Calculated properties

| formula | space group | functional | average volume per atom [Å^3/atom] |
|---|---|---|---|
| CdB2O3F2 | No. 157 | rev-vdW-DF2 | 9 |
| C6N6Te3 | No. 11 | r2SCAN+D3(BJ) | 16 |